First-principles data

AgCu2Sn (P3m1) / PW91 / ΔHf: 0.1 eV per atom
CaBiS2F (P4/nmm) / PBE+D3(BJ) / lowest optical phonon frequency at Γ (imaginary shown as negative): 30.77 cm-1
Li2HgSi2O6 (R-3) / PBE (remark: doubtful) / mh* (harmonic average over directions): 2.718 m_e
Ga5AlP4As2 (Cm), -4.5% biaxial strain in the (100) plane, other dimensions held / GFN1-xTB (tight binding) / energy difference ΔE with respect to the unstrained lattice: 47.27 meV per atom / average in-plane stress (tensile positive): -8.365 GPa
ordered Hf0.5Ti0.5VO4 (C222), biaxial ε∥ = -1.5%, (010) plane / rSCAN / D(E) averaged from about 0.4 eV below to about 0.4 eV above EF: 0.399 states/eV per atom / spin polarisation in the vicinity of the Fermi level: 99.62 % / largest on-site spin moment: 1.056 μB / energy difference ΔE with respect to the unstrained lattice: 5.029 meV per atom / average in-plane stress (tensile positive): -4.482 GPa
Fe2Co3Pd3 (P-4m2) / SevenNet-l3i5 (machine-learned potential) (remark: doubtful: it relaxed to a cell whose proportions differ from the given one's by over 8%) / mean atomic volume: 13 A^3/atom
AsNbO4 (Cmmm) / PBE / calculated minimum vertical band gap: 0.586 eV
NbAl5 (P6322), -0.8% uniaxial strain along [0001] / PBE (remark: without LO-TO splitting) / maximum zone-center phonon frequency (no LO-TO splitting): 367 cm-1
AuFeOTe (Cmme) / r²SCAN / D(E) averaged from about 0.4 eV below to about 0.4 eV above EF: 0.593 states/eV per atom / largest on-site spin moment: 3.405 μB
ordered Ba0.5Sr0.5Si2 (P2/m) / PBEsol / ΔHf: -0.4 eV per atom
ordered InAs0.5P0.5 (P-4m2), uniaxial strain ε = -1% along [001] / GFN1-xTB (tight binding) / lowest optical phonon frequency at Γ (imaginary shown as negative): 32.12 cm-1
bcc Ag / AM05 / D(E) averaged from about 0.2 eV below to about 0.2 eV above EF: 0.279 states/eV per atom / Fermi velocity averaged over the Fermi surface: 13.74 10⁵ m/s / E − E(R-3m): 28.86 meV per atom